Formula	Space group	Functional	Hole conductivity effective mass at p = 10²¹ cm⁻³ and 600 K [m0]	Thermoelectric power for 10²¹ holes/cm³ at 600 K assuming a constant relaxation time [μV K⁻¹]	Ratio of the maximum n-type power factor along the best axis to the worst-axis power factor at the same carrier concentration and 600 K	Peak σS² along the most favourable axis relative to σS² along the least favourable axis at equal p-type doping (600 K)	Fermi surface complexity factor at an electron concentration of 10²¹ cm⁻³ and 600 K	Fermi surface complexity factor at a hole concentration of 10²¹ cm⁻³ and 600 K
monoclinic Ca$_{2}$FeH$_{6}$Pd	No. 12	Boltzmann transport at a constant relaxation time (r2SCAN's bands fitted to HSE06's, with spin-orbit coupling)	3.05	170	1.1	2.7	2.8	1.3